At the DFT (r2SCAN) level, an H atom (neighbours In at 1.76 Å (which has 4 O), Zn at 1.93 Å (3 O); nearest O at 2.67 and 2.92 Å) at an O vacancy holding one H (charge 0; as H on metal; the missing O was bonded to 1 In, 1 Ga and 1 Zn; nearest metals In at 2.1 Å, Zn at 2.1 Å, Ga at 3.0 Å, Ga at 3.5 Å and Zn at 3.7 Å) in reduced-density amorphous InGaZnO₄ (ρ = 4.75 g cm⁻³) (remark: not checked against measurements; a learned potential made the glass; this form is never the stable one in HSE06) shows an isotropic ¹H hyperfine coupling of 4.0 MHz, a principal ¹H hyperfine value (smallest in size) of 2.9 MHz, a principal ¹H hyperfine value (middle in size) of 3.0 MHz and a principal ¹H hyperfine value (largest in size) of 6.2 MHz.